DFT results

Compound	Symmetry	Case	Functional	Density of states N(E) averaged over approximately EF ± 0.2 eV [states/eV per atom]
Mg2Si	Pnma	(001) surface, 8.0 Å film	r2SCAN+D4	0.146